Ge–Si bond cleavage in GeH(OH)2-SiH3 (a cluster model of SiGe) by HF together with H3O⁺ in aqueous solution, 3 further explicit waters, etchant at 1 mol/L, its parts already together, associative path by LC-ωPBE-D3(BJ)/SMD//B3LYP-D4 (remark: this method missed its lab check; the change with temperature is unreliable; ωB97M-V's barriers for Ge and SiGe are far above those from measured etch rates) -> log10 of the Eyring rate per bond in s⁻¹ (80 °C, 1 mol/L of preassociated etchant) -16.1
the aqueous cleavage of the Hf-N bond of Hf(OH)3-NH2 (a cluster model of the oxidised surface of a nitride of Hf) by water, 3 further explicit waters, in pure water, hydrolysis by r2SCAN-D4/SMD//B3LYP-D4 (remark: this method missed its lab check; the change with temperature is unreliable; the metal has fewer neighbors than in many solids, so may react far more easily than its film; the metal may hold too few waters; ωB97M-V's barriers on metals are below measured ones) -> log10 of the Eyring rate per bond in s⁻¹ (80 °C, in pure water) 5.9, log10 of the Eyring rate per bond in s⁻¹ (160 °C, in pure water) 7.1
the aqueous oxidation of the Si-H bond of SiH(GeH3)(OH)-H (a cluster model of SiGe) by H2O2, 3 further explicit waters, etchant at 1 mol/L, multistep oxidation by LC-ωPBE-D3(BJ)/SMD//B3LYP-D4 (remark: this method missed its lab check; the change with temperature is unreliable) -> log10 of the Eyring rate per bond in s⁻¹ (80 °C, 1 mol/L of etchant) -10.3
Si–H bond cleavage in SiH2(OH)-H by HF in aqueous solution, 3 further explicit waters, etchant at 1 mol/L, associative path by DLPNO-CCSD(T)/CBS//B3LYP-D4 plus ωB97M-V/SMD solvation (remark: this method missed its lab check; the change with temperature is unreliable) -> log10 of the Eyring rate per bond in s⁻¹ (80 °C, 1 mol/L of etchant) 1.2
oxidation of the Si–Si bond in the silicon cluster model Si(SiH3)(OH)2-SiH3 by HO2⁻ in aqueous solution, 1 further explicit water, etchant at 1 mol/L, multistep oxidation by DLPNO-CCSD(T)/CBS//B3LYP-D4 plus ωB97M-V/SMD solvation (remark: this method missed its lab check; the change with temperature is unreliable; rough, as its top isn't a saddle; with so few waters the barrier may be far off) -> log10 of the Eyring rate per bond in s⁻¹ (80 °C, 1 mol/L of etchant) 8.4
Al–P bond cleavage in Al(OH)2(H2O)-PH2 (a cluster model of AlP) by HCl in aqueous solution, 3 further explicit waters, etchant at 1 mol/L, its parts already together, a path on which the metal first binds the new group by ωB97M-V/C-PCM//B3LYP-D4 (remark: this method missed its lab check; the change with temperature is unreliable; the metal has fewer neighbors than in many solids, so may react far more easily than its film; the metal may hold too few waters; ωB97M-V's barriers on metals are below measured ones) -> log10 of the Eyring rate per bond in s⁻¹ (80 °C, 1 mol/L of preassociated etchant) 6.1
Ti–O bond cleavage in Ti(OH)2F-OTi(OH)3 (a cluster model of TiO2) by HF in aqueous solution, 3 further explicit waters, etchant at 1 mol/L, a path on which the metal first binds the new group by PBE0-D3(BJ)/SMD//B3LYP-D4 (remark: this method missed its lab check; the change with temperature is unreliable; the metal has fewer neighbors than in many solids, so may react far more easily than its film; the metal may hold too few waters; ωB97M-V's barriers on metals are below measured ones; forms with a further bridge, which can be much lower, were left out) -> log10 of the Eyring rate per bond in s⁻¹ (80 °C, 1 mol/L of etchant) 5.3
Ge(OH)2F-GeH3 + HF reaction in water (Ge-Ge cleavage, Ge cluster model), 3 further explicit waters, etchant at 1 mol/L, associative path by PBE0-D3(BJ)/SMD//B3LYP-D4 (remark: this method missed its lab check; the change with temperature is unreliable; ωB97M-V's barriers for Ge and SiGe are far above those from measured etch rates) -> log10 of the Eyring rate per bond in s⁻¹ (80 °C, 1 mol/L of etchant) -13.9
the aqueous cleavage of the Si-N bond of SiF3-NHSi(OH)3 (a cluster model of silicon nitride) by water (helped by H3PO4), 3 further explicit waters, etchant at 1 mol/L, associative path by PBE0-D3(BJ)/SMD//B3LYP-D4 (remark: this method missed its lab check; the change with temperature is unreliable; ωB97M-V's Si-N barriers are far below those from measured etch rates) -> log10 of the Eyring rate per bond in s⁻¹ (80 °C, 1 mol/L of etchant) 4.5, log10 of the Eyring rate per bond in s⁻¹ (160 °C, 1 mol/L of etchant) 5.9
Si–N bond-breaking reaction of Si(NH2)F2-N(SiH3)2 (a cluster representing silicon nitride) with HF and H3PO4 in water, 3 further explicit waters, etchant at 1 mol/L, its parts already together, associative path by PBE0-D3(BJ)/SMD//B3LYP-D4 (remark: this method missed its lab check; the change with temperature is unreliable; another of the molecules may react from a side branch more easily; rough, as its top isn't a saddle; ωB97M-V's Si-N barriers are far below those from measured etch rates) -> log10 of the Eyring rate per bond in s⁻¹ (80 °C, 1 mol/L of preassociated etchant) 8.3, log10 of the Eyring rate per bond in s⁻¹ (160 °C, 1 mol/L of preassociated etchant) 7.3
Zr–O bond cleavage in ZrF3-OZr(OH)3 (a cluster model of ZrO2) by HF in aqueous solution, 3 further explicit waters, etchant at 1 mol/L, a path on which the metal first binds the new group by ωB97M-V/C-PCM//B3LYP-D4 (remark: this method missed its lab check; the change with temperature is unreliable; the metal has fewer neighbors than in many solids, so may react far more easily than its film; the metal may hold too few waters; ωB97M-V's barriers on metals are below measured ones; forms with a further bridge, which can be much lower, were left out) -> log10 of the Eyring rate per bond in s⁻¹ (80 °C, 1 mol/L of etchant) -0.3
cluster-model (Si10, H-capped, (100)-like) edge SiF2-Si bond under oxidation by H2O2 with HCl in aqueous solution, 3 further explicit waters, etchant at 1 mol/L, its parts already together, multistep oxidation by PBE0-D3(BJ)/SMD//B3LYP-D4 (remark: this method missed its lab check; the change with temperature is unreliable) -> log10 of the Eyring rate per bond in s⁻¹ (80 °C, 1 mol/L of preassociated etchant) 0.6